Computed values

Formula; Space group; Case; Functional; Substitution energy E_sub [eV]
Mg2AgF5; Cmcm; O-for-F substitution (site 3 of 3), sublattice concentration 1/30; HSE06; 3.56